Simulation summary

Within DFT (PBEsol), the tetragonal Co4VTi3 (110) surface (P4/mmm, tetragonal) (4.1 Å film) is found to have a vacuum work function of 4.22 eV.
Within LDA+SOC, the hexagonal Fe6ScGe6 (10-11) surface (P6/mmm, hexagonal) (3.8 Å film) (remark: not the ground state) is found to have a vacuum work function of 4.74 eV.
the tetragonal Al4Ti2Hf (101) surface (I4/mmm, tetragonal) (4.1 Å film) was studied in DFT-LDA, where its vacuum work function equals 4.48 eV.
A (010)-oriented film of TiScGe4 (about 9 Å thick (on the ordered crystal's own axes), with Y for the outermost Sc) was studied in HSE06 hybrid DFT (remark: doubtful), where its vacuum work function equals 4.06 eV.
the tetragonal CuRuMo2 (110) surface (P4mm, tetragonal) (9.0 Å film) was studied in optB88-vdW, where its vacuum work function equals 4.64 eV.
the orthorhombic AgAu (001) surface (Pmma, orthorhombic) (10.0 Å film) was studied in AM05 (remark: doubtful), where its vacuum work function equals 4.93 eV.
Within r2SCAN+rVV10, the (10-10) surface of WRu5 (P-62m) (4.1 Å film) is found to have a vacuum work function of 4.57 eV.
the layered perovskite distrontium ruthenate (100) surface (I4/mmm, tetragonal) (3.8 Å film) was studied in r2SCAN meta-GGA, where its vacuum work function equals 2.97 eV.
the monoclinic CuAu2Pd2 (110) surface (C2/m, monoclinic) (3.5 Å film) was studied in r2SCAN meta-GGA, where its vacuum work function equals 4.41 eV.
Within r2SCAN meta-GGA, a (110)-oriented film of In2Sc3Mg (about 8 Å thick, with Tl for the outermost In) is found to have a vacuum work function of 4.03 eV.
the rhombohedral AuPd2Ba (10-10) surface (R-3m, rhombohedral) (5.3 Å film) was studied in MS-B86bl, where its vacuum work function equals 3.23 eV.
Within MS0, the (001) surface of Ir2Rh (I4/mmm) (11.4 Å film) is found to have a vacuum work function of 5.73 eV.
the tetragonal CrMo8 (100) surface (I4/mmm, tetragonal) (9.3 Å film) was studied in HSE06 hybrid DFT, where its vacuum work function equals 3.94 eV.
Within r2SCAN meta-GGA, the (311) surface of RhCo3 (Pm-3m) (5.4 Å film) is found to have a vacuum work function of 4.49 eV.
Within DFT (PBEsol), the rhombohedral YCaTeSe (11-20) surface (R3m, rhombohedral) (6.3 Å film) is found to have a vacuum work function of 2.91 eV.
Within HSE06 hybrid DFT, the (100) surface of FeRh2Co (I-4m2) (5.5 Å film) (remark: doubtful) is found to have a vacuum work function of 4.46 eV.
the trigonal Ag2Pd7 (10-11) surface (P-31m, trigonal) (10.6 Å film) was studied in EV93, where its vacuum work function equals 4.14 eV.
Within r2SCAN meta-GGA, the orthorhombic Zn5PtY6 (010) surface (Cmmm, orthorhombic) (7.4 Å film) is found to have a vacuum work function of 3.64 eV.
Within r2SCAN meta-GGA, the tetragonal ZrHf2C3 (110) surface (I4/mmm, tetragonal) (9.3 Å film) is found to have a vacuum work function of 3.96 eV.
The (110) surface of Sc2Cu2Sn (Cmmm) (7.9 Å film) was studied in r2SCAN meta-GGA, where its vacuum work function equals 3.29 eV.
the monoclinic Ni5Pt2 (001) surface (C2/m, monoclinic) (11.3 Å film) was studied in r2SCAN meta-GGA, where its vacuum work function equals 4.32 eV.
the monoclinic Y6GeTe3Se2 (010) surface (C2/m, monoclinic) (6.2 Å film) was studied in HSE06 hybrid DFT, where its vacuum work function equals 2.67 eV.
the trigonal Sn2CuAu (10-10) surface (P-3m1, trigonal) (11.0 Å film) was studied in DFT-LDA, where its vacuum work function equals 4.43 eV.
the tetragonal SnTi2 (001) surface (I4/mmm, tetragonal) (18.0 Å film) was studied in vdW-DF2, where its vacuum work function equals 2.82 eV.